We ran ωB97M-V/SMD//B3LYP-D4 on the aqueous cleavage of the Si-O bond of Si(OH)2(O⁻)-OSiH3 (a cluster model of SiO2 in an alkali) by H3PO4 (with 3 extra explicit water molecules and 1 M etchant, via an associative route other than the lowest route identified) (remark: this method missed its lab check) and found that its Gibbs energy of activation at 25 °C taken as the largest increase from the reactants or any preceding minimum is 66.4 kJ/mol.

When Ge–H bond rupture by F⁻(aq) in the Ge model cluster GeH2(GeH3)–H (direct mechanism with no adduct intermediate, 3 additional explicit waters, etchant concentration 1 mol/L) is calculated with ωB97M-V/C-PCM//B3LYP-D4 (remark: this method missed its lab check; ωB97M-V's barriers for Ge and SiGe are far above those from measured etch rates), the Gibbs energy of activation at 25 °C taken as the largest increase from the reactants or any preceding minimum is 174.5 kJ/mol and the log₁₀(k_TST/s⁻¹) per bond (25 °C, [etchant] = 1 M) is -17.8.

We ran PBE0-D3(BJ)/SMD//B3LYP-D4 on the aqueous cleavage of the Si-N bond of Si(NHSiH3)2(NH2)-NH2 (a cluster model of silicon nitride) by F⁻ (3 further explicit waters, etchant at 1 mol/L, associative path) (remark: this method missed its lab check; ωB97M-V's Si-N barriers are far below those from measured etch rates) and found that its Gibbs energy of activation at 25 °C taken as the largest increase from the reactants or any preceding minimum is 60.7 kJ/mol and its log₁₀(k_TST/s⁻¹) per bond (25 °C, [etchant] = 1 M) is 2.2.

When the oxidation of the Si–Si bond in the silicon cluster model SiH(OH)2–SiH3 by aqueous peracetic acid (extra explicit H2O: 3, etchant: 1 mol/L, reaction type: multistep oxidation) is calculated with r²SCAN-D4/SMD//B3LYP-D4 (remark: this method missed its lab check), the Gibbs energy of activation at 25 °C taken as the largest increase from the reactants or any preceding minimum is 48.4 kJ/mol and the log₁₀(k_TST/s⁻¹) per bond (25 °C, [etchant] = 1 M) is 4.3.

We ran ωB97M-V/SMD//B3LYP-D4 on the oxidation of the Si–Si bond in the silicon cluster model Si(SiH3)2(OH)-SiH3 by HO2⁻ in aqueous solution (extra explicit H2O: 6, etchant: 1 mol/L, reaction type: multistep oxidation) (remark: this method missed its lab check) and found that its Gibbs energy of activation at 25 °C taken as the largest increase from the reactants or any preceding minimum is 33.2 kJ/mol, its log₁₀(k_TST/s⁻¹) per bond (25 °C, [etchant] = 1 M) is 7.0 and its base-10 logarithm of the second-order rate constant per bond in L/(mol·s) from the Eyring equation at 25 °C and infinite dilution is 8.9.

When aqueous-phase scission of the gallium–oxygen bond in Ga(OH)2(H2O)-OGa(OH)2(H2O) (a molecular model for Ga2O3) by the H2PO4⁻ ion (with 3 more explicit water molecules and 1 mol dm⁻³ etchant, entering group attaches to the metal first, not the most favourable route found) is calculated with ωB97M-V/C-PCM//B3LYP-D4 (remark: this method missed its lab check; the metal has fewer neighbors than in many solids, so may react far more easily than its film; the metal may hold too few waters; ωB97M-V's barriers on metals are below measured ones; forms with a further bridge, which can be much lower, were left out), the Gibbs energy of activation at 25 °C taken as the largest increase from the reactants or any preceding minimum is 22.8 kJ/mol.

We ran LC-ωPBE-D3(BJ)/SMD//B3LYP-D4 on the aqueous cleavage of the Si-O bond of Si(OH)3-OAs(OH)2 (a cluster model of arsenic-doped oxide) by water (3 additional explicit water molecules, pure water, associative mechanism) (remark: this method missed its lab check) and found that its Gibbs energy of activation at 25 °C taken as the largest increase from the reactants or any preceding minimum is 75.7 kJ/mol and its decadic logarithm of the Eyring–Polanyi rate per bond in s⁻¹ at 25 °C in neat water is -0.5.

When the aqueous oxidation of the Si-Si bond of Si(GeH3)2(OH)-SiH3 (a cluster model of SiGe) by peracetic acid (3 further explicit waters, etchant at 1 mol/L, multistep oxidation) is calculated with LC-ωPBE-D3(BJ)/SMD//B3LYP-D4 (remark: this method missed its lab check), the Gibbs energy of activation at 25 °C taken as the largest increase from the reactants or any preceding minimum is 109.7 kJ/mol and the log₁₀(k_TST/s⁻¹) per bond (25 °C, [etchant] = 1 M) is -6.4.

We ran ωB97M-V/C-PCM//B3LYP-D4 on NH3-promoted Si–C hydrolysis in water of SiF3-CH3 (a cluster model of low-k organosilicate glass) (3 extra explicit H2O, [etchant] = 1 M, associative pathway) (remark: this method missed its lab check) and found that its Gibbs energy of activation at 25 °C taken as the largest increase from the reactants or any preceding minimum is 139.5 kJ/mol and its log₁₀(k_TST/s⁻¹) per bond (25 °C, [etchant] = 1 M) is -11.7.

When H3PO4-promoted Si–O hydrolysis in water of Si(CH3)2(OH)-OSi(OH)3 (a cluster model of low-k organosilicate glass) (3 extra explicit H2O, [etchant] = 1 M, associative pathway) is calculated with ωB97M-V/C-PCM//B3LYP-D4 (remark: this method missed its lab check), the Gibbs energy of activation at 25 °C taken as the largest increase from the reactants or any preceding minimum is 103.1 kJ/mol and the log₁₀(k_TST/s⁻¹) per bond (25 °C, [etchant] = 1 M) is -5.3.

We ran ωB97M-V/C-PCM//B3LYP-D4 on the aqueous cleavage of the Si-Si bond of SiH2(OH)-SiH2CH3 (a cluster model of carbon-doped silicon) by HF (3 extra explicit H2O, [etchant] = 1 M, associative pathway) (remark: this method missed its lab check) and found that its Gibbs energy of activation at 25 °C taken as the largest increase from the reactants or any preceding minimum is 112.0 kJ/mol and its log₁₀(k_TST/s⁻¹) per bond (25 °C, [etchant] = 1 M) is -6.8.

We ran ωB97M-V/SMD//B3LYP-D4 on the SiH(GeH3)2-SiH3 + H2O2 reaction in water (Si-Si bond oxidation, SiGe cluster model) (with 3 more explicit water molecules and 1 mol dm⁻³ etchant, oxidation in more than one step, not the most favourable route found) (remark: this method missed its lab check) and found that its Gibbs energy of activation at 25 °C taken as the largest increase from the reactants or any preceding minimum is 134.3 kJ/mol.

When the wet-etch step in which aqueous H3PO4 breaks the Ge-O bond of Ge(GeH3)3-OH (a cluster representing germanium) (3 extra explicit H2O, [etchant] = 1 M, associative pathway) is calculated with PBE0-D3(BJ)/SMD//B3LYP-D4 (remark: this method missed its lab check; rough, as its top isn't a saddle), the Gibbs energy of activation at 25 °C taken as the largest increase from the reactants or any preceding minimum is 52.1 kJ/mol and the log₁₀(k_TST/s⁻¹) per bond (25 °C, [etchant] = 1 M) is 3.7.

When the aqueous cleavage of the Ge-S bond of Ge(OH)3-SGeH3 (a cluster model of sulfur-passivated germanium) by HF (3 further explicit waters, etchant at 1 mol/L, associative path) is calculated with LC-ωPBE-D3(BJ)/SMD//B3LYP-D4 (remark: this method missed its lab check; a lower path may exist), the Gibbs energy of activation at 25 °C taken as the largest increase from the reactants or any preceding minimum is 79.7 kJ/mol and the log₁₀(k_TST/s⁻¹) per bond (25 °C, [etchant] = 1 M) is -1.2.

When the aqueous hydrolysis of the silicon model compound SiH(OH)2-SiH3 at the Si-Si bond (in neat water with 3 additional explicit waters, direct route without adduct formation) is calculated with PBE0-D3(BJ)/SMD//B3LYP-D4 (remark: this method missed its lab check), the Gibbs energy of activation at 25 °C taken as the largest increase from the reactants or any preceding minimum is 90.9 kJ/mol and the decadic logarithm of the Eyring–Polanyi rate per bond in s⁻¹ at 25 °C in neat water is -3.1.

When aqueous Si-N bond scission in Si(NHSiH3)3-NH2 (a cluster representing silicon nitride) by H3PO4 in the presence of H3O⁺ (extra explicit H2O: 3, etchant: 1 mol/L, preassociated, mechanism: associative) is calculated with ωB97M-V/C-PCM//B3LYP-D4 (remark: this method missed its lab check; ωB97M-V's Si-N barriers are far below those from measured etch rates), the Gibbs energy of activation at 25 °C taken as the largest increase from the reactants or any preceding minimum is 10.3 kJ/mol and the base-10 logarithm of the per-bond Eyring rate in s⁻¹ at 25 °C and a pre-associated etchant concentration of 1 mol L⁻¹ is 11.0.

We ran LC-ωPBE-D3(BJ)/SMD//B3LYP-D4 on the aqueous cleavage of the Si-C bond of Si(OH)3-CH2SiH3 (a cluster model of SiC or SiCO) by HF with H3O⁺ (3 further explicit waters, etchant at 1 mol/L, its parts already together, dissociative path) (remark: this method missed its lab check) and found that its Gibbs energy of activation at 25 °C taken as the largest increase from the reactants or any preceding minimum is 152.8 kJ/mol and its base-10 logarithm of the per-bond Eyring rate in s⁻¹ at 25 °C and a pre-associated etchant concentration of 1 mol L⁻¹ is -14.0.

We ran DLPNO-CCSD(T)/CBS//B3LYP-D4 plus ωB97M-V/SMD solvation on the aqueous cleavage of the Si-F bond of Si(OH)3-F by water (helped by NH4⁺) (3 extra explicit H2O, [etchant] = 1 M, associative pathway) (remark: this method missed its lab check) and found that its Gibbs energy of activation at 25 °C taken as the largest increase from the reactants or any preceding minimum is 89.8 kJ/mol and its log₁₀(k_TST/s⁻¹) per bond (25 °C, [etchant] = 1 M) is -2.9.

We ran DLPNO-CCSD(T)/CBS//B3LYP-D4 plus ωB97M-V/SMD solvation on the Si-N cleavage reaction in silicon nitride wet etching by aqueous NH2O⁻ (model cluster Si(OH)3-NH2) (3 extra explicit H2O, [etchant] = 1 M, associative pathway) (remark: this method missed its lab check; ωB97M-V's Si-N barriers are far below those from measured etch rates) and found that its Gibbs energy of activation at 25 °C taken as the largest increase from the reactants or any preceding minimum is 44.1 kJ/mol and its log₁₀(k_TST/s⁻¹) per bond (25 °C, [etchant] = 1 M) is 5.1.

We ran PBE0-D3(BJ)/SMD//B3LYP-D4 on the aqueous cleavage of the Si-O bond of Si(NH2)2(OH)-OSiH3 (a cluster model of silicon oxynitride) by HF2⁻ (3 further explicit waters, etchant at 1 mol/L, a second alternative to the lowest path found, associative path) (remark: this method missed its lab check) and found that its Gibbs energy of activation at 25 °C taken as the largest increase from the reactants or any preceding minimum is 77.1 kJ/mol.

When Y–O bond scission in YCl2(H2O)-OY(OH)2(H2O), a molecular model of Y2O3, via acidic hydrolysis with H3O⁺ in water (microsolvated by 3 additional H2O, c(etchant) = 1 mol/L, bond hydrolysis) is calculated with LC-ωPBE-D3(BJ)/SMD//B3LYP-D4 (remark: this method missed its lab check; the metal has fewer neighbors than in many solids, so may react far more easily than its film; the metal may hold too few waters; ωB97M-V's barriers on metals are below measured ones; forms with a further bridge, which can be much lower, were left out), the Gibbs energy of activation at 25 °C taken as the largest increase from the reactants or any preceding minimum is 55.5 kJ/mol and the log₁₀(k_TST/s⁻¹) per bond (25 °C, [etchant] = 1 M) is 3.1.

When aqueous-phase scission of the silicon–germanium bond in SiH(GeH3)(SiH3)-GeH3 (a molecular model for SiGe) by the HF2⁻ ion (with 3 extra explicit water molecules and 1 M etchant, via an associative route other than the lowest route identified) is calculated with ωB97M-V/SMD//B3LYP-D4 (remark: this method missed its lab check; ωB97M-V's barriers for Ge and SiGe are far above those from measured etch rates), the Gibbs energy of activation at 25 °C taken as the largest increase from the reactants or any preceding minimum is 112.9 kJ/mol.

When the splitting of the silicon–bromine bond of Si(SiH3)3–Br (a cluster mimicking silicon etched with a halogen) by solvent water with assistance from NH3 (direct mechanism with no adduct intermediate, 3 additional explicit waters, etchant concentration 1 mol/L) is calculated with LC-ωPBE-D3(BJ)/SMD//B3LYP-D4 (remark: this method missed its lab check; rough, as its top isn't a saddle), the Gibbs energy of activation at 25 °C taken as the largest increase from the reactants or any preceding minimum is 30.8 kJ/mol and the log₁₀(k_TST/s⁻¹) per bond (25 °C, [etchant] = 1 M) is 7.4.

When the aqueous cleavage of the Si-O bond of Si(OH)2-O in the ring Si(OH)2O(SiH2O) (a cluster model of strained SiO2) by water (3 additional explicit water molecules, pure water, associative mechanism) is calculated with PBE0-D3(BJ)/SMD//B3LYP-D4 (remark: this method missed its lab check), the Gibbs energy of activation at 25 °C taken as the largest increase from the reactants or any preceding minimum is 26.9 kJ/mol and the decadic logarithm of the Eyring–Polanyi rate per bond in s⁻¹ at 25 °C in neat water is 8.1.